Simulation summary

GAM gives KOsBr6 (No. 166) (at 1 gigapascals) a maximum local spin moment of 1.935 μB.
PBEsol predicts that MnPtS2 (R-3m) (no spin) has a volume of 14.4 Å³/atom.
HSE06 gives ordered BaGeAs0.5P1.5 (No. 5) (uniaxial strain ∥ [001]: +1.6%, transverse dimensions constant) a calculated minimum direct energy gap of 1.405 eV, a strain-induced change in total energy of 2.091 meV atom⁻¹ and a uniaxial stress (tension positive) of 1.600 GPa.
vdW-DF-cx gives PdIn (No. 221) (-1.5% (111) biaxial strain) a N(E) within ~0.2 eV of E_F of 0.348 states/eV per atom, a mean carrier speed at the Fermi energy of 10.08 10⁵ m/s, a strain-induced change in total energy of 5.054 meV atom⁻¹ and an average in-plane stress (tensile positive) of -3.309 GPa.
rVV10 predicts that Sc2BiSbSe6 (Cm) (+1.5% shear strain between [001] and [010]) has a strain-induced change in total energy of 0.541 meV atom⁻¹ and a shearing stress of 0.431 GPa.
ωB97X predicts that ordered Hg0.25Cd0.75S0.75Te0.25 (No. 156) (in the HgMg3S3Te lattice) has a calculated electronic band gap of 4.46 eV.
MACE-MPA-0 (machine-learned potential) gives Co3Ni3Al5Ge (No. 35) (remark: without LO-TO splitting) a highest Γ-point phonon frequency of 356 cm-1.
PBEsol gives yuanjiangite (AuSn) (-1% (0001) biaxial strain) a N(E) within ~0.2 eV of E_F of 0.328 states/eV per atom, a mean carrier speed at the Fermi energy of 11.55 10⁵ m/s, a strain-induced change in total energy of 2.602 meV atom⁻¹ and an average in-plane stress (tensile positive) of -1.672 GPa.